Calculated properties

r2SCAN+rVV10 gives C26H28O4 (P-1) a distance to the next valence band of 0.12 eV. r²SCAN predicts that Rb5ErMo4O16 (P2/c) has a distance to the next valence band of 0.00 eV. r2SCAN+rVV10 gives Cs2TlPCl6 (Fm-3m, No. 225) a distance to the next valence band of 2.78 eV. r2SCAN+rVV10 gives CaAlCl5 (C2/c, No. 15) a distance to the next valence band of 0.00 eV. r2SCAN+rVV10 gives BaHCl3 (P21/c) a distance to the next valence band of 0.00 eV. r2SCAN+rVV10 predicts that Rb2PbZnCl6 (R-3) has a distance to the next valence band of 0.88 eV. r2SCAN+rVV10 predicts that CrH2C4PO4 (Cmce, No. 64) has a distance to the next valence band of 0.00 eV. r2SCAN+rVV10 predicts that C30H34 (P-1, No. 2) has a distance to the next valence band of 0.45 eV.